First-principles data

Zr$_3$N$_2$ (Fddd, no. 70), (100) face
functional: r²SCAN+rVV10
surface energy per unit area: 1.91 J/m2

SrPd$_2$Ag$_3$ (P6/mmm, no. 191), (10-10) face
functional: DFT-r2SCAN
surface energy per unit area: 1.05 J/m2

pyrochlore holmium tin oxide, (111) face
functional: DFT-r2SCAN
remark: may be polar
surface energy per unit area: 1.62 J/m2

In7GaSi8O28 (C2), (100) surface
functional: DFT-r2SCAN
surface energy per unit area: 1.04 J/m2

Zr$_2$NiAs$_2$ (P6$_3$/mmc, no. 194), (10-13) face, treated as non-magnetic
functional: r²SCAN+rVV10
surface energy per unit area: 1.76 J/m2

FeCo$_7$ (Im-3m, no. 229), (321) face
functional: DFT-r2SCAN
surface energy per unit area: 2.73 J/m2

Ta2FeAl3 (P63/mmc), (11-20) surface
functional: DFT-r2SCAN
surface energy per unit area: 2.35 J/m2

YPt$_2$B (P6$_2$22, no. 180), (11-22) face
functional: DFT-r2SCAN
surface energy per unit area: 1.81 J/m2

BaLa$_2$ZnS$_5$ (I4/mcm, no. 140), (101) face
functional: r²SCAN+rVV10
surface energy per unit area: 0.87 J/m2

luzonite-type InGa$_3$N$_4$, (100) face
functional: DFT-r2SCAN
remark: may be polar
surface energy per unit area: 2.42 J/m2

Ba$_3$Au$_4$Sb$_4$ (Immm, no. 71), (121) face
functional: r²SCAN+rVV10
surface energy per unit area: 0.55 J/m2

TiRuO4 (Cmmm), (010) surface
functional: DFT-r2SCAN
surface energy per unit area: 0.88 J/m2

ZrTi$_2$Ga$_5$ (I4/mmm, no. 139), (114) face
functional: DFT-r2SCAN
surface energy per unit area: 1.47 J/m2

Zr4BN3 (Cmcm), (101) surface
functional: r²SCAN+rVV10
surface energy per unit area: 2.02 J/m2

Co$_3$Al$_2$Si (P4/mmm, no. 123), (103) face
functional: DFT-r2SCAN
surface energy per unit area: 2.07 J/m2

LiYb2Cl5 (C2/c), (110) surface
functional: r²SCAN+rVV10
remark: perhaps lowered by a distortion
surface energy per unit area: 0.57 J/m2

CaAuIn (Pnma, no. 62), (112) face
functional: r²SCAN+rVV10
surface energy per unit area: 1.01 J/m2

ScPdGe (P-62m, no. 189), (11-21) face
functional: DFT-r2SCAN
surface energy per unit area: 1.38 J/m2

RbSnTe$_3$ (P-1, no. 2), (011) face
functional: r²SCAN+rVV10
remark: perhaps lowered by a distortion
surface energy per unit area: 0.31 J/m2

MgCu2-type YNi$_2$, (100) face, treated as non-magnetic
functional: DFT-r2SCAN
surface energy per unit area: 1.57 J/m2

Sc$_4$SiS$_2$ (Cmcm, no. 63), (011) face
functional: r²SCAN+rVV10
surface energy per unit area: 1.27 J/m2

LiNbO3-type PbZnO$_3$, (0001) face
functional: r²SCAN+rVV10
remark: may be polar
surface energy per unit area: 1.47 J/m2

Y$_2$Ge$_5$ (Pmmn, no. 59), (103) face
functional: DFT-r2SCAN
surface energy per unit area: 0.92 J/m2

AgMg$_4$Ti$_5$O$_{16}$ (P1, no. 1), (01-2) face
functional: DFT-r2SCAN
remark: may be polar
surface energy per unit area: 1.03 J/m2

Cu2HgGeTeSe3 (Cm), (001) surface
functional: DFT-r2SCAN
surface energy per unit area: 0.30 J/m2

CsPrO$_2$ (P6$_3$/mmc, no. 194), (0001) face
functional: DFT-r2SCAN
remark: may be polar
surface energy per unit area: 1.51 J/m2

PtAg$_3$ (Pm-3m, no. 221), (111) face
functional: DFT-r2SCAN
surface energy per unit area: 1.08 J/m2

Mo4Co2C (Fd-3m), (111) surface
functional: DFT-r2SCAN
surface energy per unit area: 2.61 J/m2

Bi7Al8Mo(BO3)16 (C2), (001) surface
functional: DFT-r2SCAN
surface energy per unit area: 0.90 J/m2

ZnInGeAs$_3$ (Cm, no. 8), (112) face
functional: DFT-r2SCAN
surface energy per unit area: 0.64 J/m2

Be$_7$Cd$_8$ZnSi$_{16}$As$_{32}$ (I-4, no. 82), (110) face
functional: DFT-r2SCAN
surface energy per unit area: 0.73 J/m2

face-centered cubic magnesium metal, (001) face
functional: DFT-r2SCAN
surface energy per unit area: 0.79 J/m2
expt.: Mg (P63/mmc): mean surface energy = 0.79 J/m²